Simulation summary

PBEsol predicts that a neutral S interstitial in Ti2S3 [P-31c] (40-atom cell) has a mean density of states in a window of roughly ±0.4 eV centred on EF of 0.541 states/eV per atom. r2SCAN predicts that a substitutional vanadium impurity at the Ti site (8-fold site) in Ti5Ge3 [P63/mcm, #193] (on 1 of 20 sublattice sites) has a unit cell dimension a of 7.532 Å, a unit-cell parameter c of 5.176 Å, an average nearest-neighbor distance at the 8-coordinate dopant site of 2.616 Å and a change in cell volume per atom of -0.808 %. PET-OMat-S (machine-learned potential) gives the (11-20) surface of Ga4AlAs3Sb2 [R3m] (6.2 Å film) a γ_surf of 0.50 J m⁻². HSE06 predicts that Ta5Mo [C2/m, #12] (remark: doubtful: it includes the strain energy of another functional's geometry) has a formation energy per atom of -0.08 eV atom⁻¹. HSE06 predicts that Cu substituting for Pt in Zr2PtSi2 [P4/mbm] (1 in 6) has an energy of substitution of 2.23 eV. PBEsol gives Zn substituting for Ag (site 2 of 2) in Ag2PbSnCl6 [R3] (25% Zn) (remark: doubtful) a total spin moment per cell of 0.332 μB and a largest local spin magnetic moment μ_spin of 0.058 μB. HSE06 predicts that Sn3Sb6Te11Se [Cm, #8] has a calculated Eg of 0.56 eV. r2SCAN predicts that the (1 1 0) facet of Hf2TiNi [P4/mmm, #123] (slab thickness = 4.4 Å) has a workfunction of 3.89 eV. PBEsol gives the (10-10) surface of LuIrAl [P-62m] (6.0 Å film) a workfunction of 3.59 eV. r2SCAN+SOC predicts that the (1 0 0) facet of MgPt5Pd2 [I4/mmm, #139] (slab thickness = 7.8 Å) has a calculated Eg of 0.00 eV. DSH gives the neutral B vacancy in LiYB4H16 [P-42m, #111] (44 atoms/cell) a calculated widest gap in the density of states around EF of 5.026 eV, a calculated gap between the highest occupied and lowest unoccupied levels of 3.222 eV, a total spin moment per cell of 1 μB and a largest local spin magnetic moment μ_spin of 0.389 μB. r2SCAN gives NbV2C [Cmcm, #63] a unit cell dimension a of 3.087 Å, a lattice parameter b of 8.871 Å, a unit-cell parameter c of 6.918 Å, a ρ of 7.250 g/cm³, a mean NN distance of 2.246 Å and a shortest nearest-neighbor distance of 2.175 Å. r2SCAN+SOC gives the (1 0 1) facet of Y5RhAu4 [P4/mmm, #123] (slab thickness = 10.3 Å) (remark: doubtful: it includes the strain energy of another functional's geometry) a γ_surf of 1.36 J m⁻². SevenNet-0 (machine-learned potential) gives the neutral In vacancy (next to 1 N) in In3NP2 [P3m1, #156] (24-atom supercell under +0.8% (0001) biaxial strain ({111} of the parent cubic lattice), pure-element chemical potentials) a formation energy of 2.17 eV. r2SCAN gives a substitutional Ga impurity at the Cu site in CuCr2Te4 [I41/amd, #141] (on 1 of 4 sublattice sites) an energy of substitution of -0.42 eV. BEEF-vdW predicts that the neutral Cd vacancy (site 1 of 2) in CdZn2S3 [Cm, #8] (36-atom supercell, elemental reference states) (remark: doubtful: it includes the strain energy of another functional's geometry) has a formation energy of 3.24 eV.